First-principles data

| crystal | symmetry | case | functional | remark | result |
|---|---|---|---|---|---|
| MoO2Br2 adsorbed on Mo(110) with a precoverage of 3.6 C2H5 nm⁻² | - | simulation cell of 1.12 nm² in the surface plane | rev-vdW-DF2 | this method missed its lab check on clean surfaces; the layer rearranges into a higher form than its reference, and a lower one may exist; it may split as it lands | E_ads − E_ads(clean surface), positive if weaker 0.90 eV |
| bare Pt(111) | - | O atom (in ClMoO2; bonded to Mo, and to Pt of the surface) of the adsorbed product of the step MoO2Cl2 → MoO2Cl* + Cl*, coverage 0.94 per nm² | r²SCAN on r²SCAN+rVV10 geometries | the program warned about the relaxation's electronic state; the product may have lower forms | atoms-in-molecules (AIM) charge on O in the ground state -0.82 e; Q_Bader of O (final state, incl. core-hole charge) -0.61 e; adsorbate Bader electron gain in the core-hole state (overstates charge transfer) 0.81 |
| rock-salt MgO | - | gallium-for-magnesium substitution, net charge +1 per defect, number density 1 x 10^20/cm^3, scattering by free charge carriers excluded | r²SCAN + T-matrix and Boltzmann transport | this method missed its lab check on dopants that give free carriers; the defect's scattering is probably a little low | 200 K lattice thermal conductivity 65.8 W m⁻¹ K⁻¹; 400 K lattice thermal conductivity 33.3 W m⁻¹ K⁻¹; 600 K lattice thermal conductivity 21.6 W m⁻¹ K⁻¹ |
| bare Ru(0001) slab | - | C atom (in C9H15Pt; bonded to H, 2 C and Pt, and to Ru of the surface; C-C 1.46 to 1.48 Å, C-Pt 2.42 Å, C-surface Ru 2.24 Å; one of 2 alike) of the adsorbed product of the step Pt(MeCp)Me3 → C9H15Pt* + H* (Pt(MeCp)Me3 dissociates at a C-H bond of the ring's methyl), adsorption density 0.99 nm⁻² | RPBE ΔSCF on r²SCAN+rVV10 geometries | its lab check passed, but had no case like this; the product may have lower forms | Fermi-referenced C 1s XPS binding energy calibrated to a single measured peak 284.67 eV |
| hydroxylated monoclinic HfO2(-111) with 2.3 terminal OH, 2.3 bridging OH and 2.3 H2O per nm², with N2O adsorbed | - | associative (non-dissociative) adsorption at 0.76 nm⁻² | HSE06-D3//r²SCAN+rVV10 | not checked against measurements | E_ad (negative values indicate attraction to the surface) -0.47 eV |
| Al2NiSc | #63 | r²SCAN meta-GGA geometry, axes labelled b, c, a from longest to shortest | HSE06 + Boltzmann transport with a constant relaxation time | the same calculation in r2SCAN missed its lab check on Hall coefficients for a constant mean free path; a component's sign depends on the scattering that is assumed; so anisotropic that a polycrystal's value can lie far from the mean | weak-field ordinary Hall coefficient at 295 K with the magnetic field along the a axis -0.193 ×10⁻¹⁰ m³/C; low-field ordinary Hall constant at 295 K for a field applied along the b direction (positive if hole-like) 2.27 ×10⁻¹⁰ m³/C; ordinary Hall resistivity per unit field ρ_H/B at 295 K for weak B along c (negative for electron-like conduction) 2.36 ×10⁻¹⁰ m³/C; direction-averaged ordinary low-field Hall coefficient R_H at 295 K (negative for electrons) 1.48 ×10⁻¹⁰ m³/C |
| underdense amorphous InGaZnO4 of density 5.53 g/cm³ | - | Zn atom (bonded to 5 O; to 4 O without the defect; 2.89 Å from the defect) at interstitial H (charge +1; as a hydroxyl; nearest metals Zn at 2.5 Å, In at 2.6 Å, Zn at 2.6 Å, Ga at 2.7 Å and Zn at 2.9 Å) | HSE06 on r²SCAN geometries | such values missed their lab check; a learned potential made the glass; the structure isn't a minimum in HSE06; includes a lasting rearrangement of the glass; the sign means little, as η is near 1 | electric quadrupole interaction constant C_Q(⁶⁷Zn) -20.3 MHz |
| Ge-Ge bond oxidation by ClO⁻ in water (Ge cluster model Ge(GeH3)(OH)2-GeH3) | - | stepwise oxidation mechanism, 3 additional explicit waters, etchant concentration 1 mol/L | PBE0-D3(BJ)/SMD//B3LYP-D4 | this method missed its lab check | G_rel of the reactant complex (RC) at 25 °C, with the infinitely separated reactants set to zero 18.6 kJ mol⁻¹; free energy of the Ge–O bond-forming transition state TS1 relative to the isolated reactants at 25 °C 43.4 kJ mol⁻¹; Gibbs free energy change for forming the intermediate adduct from the separated reactants at 25 °C 41.5 kJ mol⁻¹; Gibbs energy of the second transition state relative to the separated reactants (Ge-O forms, Ge-Ge breaks and O-Cl breaks, 25 °C) 71.4 kJ/mol; Gibbs free energy of the product complex relative to the separated reactants at 25 °C -331.9 kJ mol⁻¹ |
| gaseous Ru(NMe2)3 | - | name: tris(dimethylamido)ruthenium | binary-encounter-Bethe (BEB) theory on Hartree-Fock orbitals with an ωB97M-V threshold | not checked against measurements; its ionization threshold is unsure; Hartree-Fock's electronic state may differ from DFT's | total electron impact ionisation cross-section at 50 eV 26.7 Å²; total electron impact ionisation cross-section at 70 eV 28.5 Å²; total electron impact ionisation cross-section at 100 eV 28.0 Å²; total electron impact ionisation cross-section at 200 eV 22.5 Å²; total electron impact ionisation cross-section at 500 eV 13.4 Å²; total electron impact ionisation cross-section at 1000 eV 8.13 Å² |
| ionizing electron–As(SH)2 collision producing As(SH) + SH⁺ + 2e in the gas phase | - | - | CCSD(T)//ωB97X-D3(BJ) | not checked against measurements | E_th (thermochemical, 0 K) 12.82 eV |
| Si/β-Si3N4(0001) (single adatom, clean surface) | - | - | rev-vdW-DF2 | not checked against measurements; the adatom is metastable, as it's lower once it enters or rearranges the surface; the surface is metastable, as it has a lower form | E_b of the adatom relative to the free atom (negative = bound) -4.830 eV |
| monoclinic P21/c HfO2 with 6.25% cation-site Ba doping and 3.12% of O sites vacant for charge compensation | - | film constrained in plane to the (001) net of the polar phase, biaxially strained by +2%, own lowest-energy orientation, alloy modeled by one Hf30Ba2O62 SQS | HSE06 on r²SCAN+rVV10 geometries | not checked against measurements; the monoclinic phase is strongly distorted | calculated energy gap (counting any defect levels) 5.20 eV |